Compound	Symmetry	Case	Functional	Nickel–silicon separation for the 4th closest Si in the combined coordination environment of Ni and its unrelaxed site [Å]	Radial force constant for the 4th shortest Ni–Si contact (counting Si atoms neighbouring Ni or its unrelaxed site) [eV/Å²]
4H-silicon carbide	P6₃mc, No. 186	C-site Ni (Ni_C), polytype 4H, site C(k), defect charge +2, Ni off-site after relaxation, similar to interstitial + adjacent vacancy	r2SCAN	3.31	-1.8